Simulation summary

When Sr2HfSnO6 [P2_1/c] is calculated with r2SCAN, the electron effective mass along b is 0.40 mₑ and the me* perpendicular to that axis is 0.42 mₑ.
We ran r2SCAN+rVV10 on Li4Y3UTe8 [R-3m] and found that its conduction-band effective mass parallel to the ab plane is 0.39 mₑ and its electron mass parallel to the c-axis is 0.53 mₑ.
When Rb2NaIrBr6 [P-3m1] is calculated with r2SCAN+rVV10, the conduction-band effective mass parallel to the ab plane is 0.71 mₑ and the electron mass parallel to the c-axis is 9.2 mₑ.
When C10H9NO4 [P-1] is calculated with r2SCAN+rVV10, the effective mass mn* for electrons 9° away from [11−1] is 7.1 mₑ, the effective mass mn* for electrons 17° away from [1−10] is 12 mₑ and the effective mass mn* for electrons 13° away from [111] is 17 mₑ.
We ran r2SCAN on RbLiSeO3·2H2O [P1] and found that its electron mass 8° off the a-axis is 0.77 mₑ, its electron effective mass me* (11° off the b-axis) is 1.2 mₑ and its conduction-band effective mass at 8° from the normal to the (001) plane is 2.3 mₑ.
We ran r2SCAN+rVV10 on RbLiMgPo2 [I-4m2] and found that its conduction-band effective mass parallel to the ab plane is 0.17 mₑ and its electron mass parallel to the c-axis is 0.16 mₑ.
We ran r2SCAN+rVV10 on K3AgU3S8 [R-3m] and found that its conduction-band effective mass parallel to the ab plane is 3.2 mₑ.
When C5H4AgN2O6Re [P2_1/c] is calculated with r2SCAN+rVV10, the conduction-band effective mass at 2° from the normal to the (001) plane is 5.2 mₑ, the electron mass 2° off the a-axis is 5.8 mₑ and the electron effective mass along b is 12 mₑ.
We ran r2SCAN+rVV10 on leiteite ZnAs2O4 and found that its electron m* (∥ a) is 0.61 mₑ, its electron effective mass along b is 0.79 mₑ and its electron mass parallel to the c-axis is 7.4 mₑ.
We ran r2SCAN+rVV10 on K3CrPu2Se6 [C2/m] and found that its electron effective mass along b is 1.8 mₑ, its electron mass 7° off the a-axis is 2.2 mₑ and its conduction-band effective mass at 7° from the normal to the (001) plane is 9.7 mₑ.
We ran r2SCAN+rVV10 on Rb2PtCl4 [P4/mmm] and found that its conduction-band effective mass parallel to the ab plane is 0.69 mₑ and its electron mass parallel to the c-axis is 7.8 mₑ.
We ran r2SCAN+rVV10 on C14H18N4O4 [P21/c] and found that its electron effective mass along b is 5.3 mₑ, its electron m* at 2° relative to the c axis is 9.6 mₑ and its effective electron mass at 2° to the a* axis is 47 mₑ.
When Fr4RhO4 [C2/m] is calculated with r2SCAN+rVV10, the electron effective mass along b is 1.9 mₑ and the electron m* at 5° relative to the c axis is 9.0 mₑ.
We ran r2SCAN+rVV10 on C10H13ClO2 [P21] and found that its electron m* (∥ a) is 3.0 mₑ, its electron effective mass along b is 11 mₑ and its effective electron mass along c* is 31 mₑ.
We ran r2SCAN+rVV10 on Ba6Hf5S16 [I4/mmm] and found that its conduction-band effective mass parallel to the ab plane is 0.19 mₑ.
We ran r2SCAN+U on KCd2MoF8 [P2/m] and found that its electron effective mass along b is 0.55 mₑ, its effective mass mn* for electrons 21° away from [10−1] is 0.59 mₑ and its effective mass mn* for electrons 18° away from [101] is 0.66 mₑ.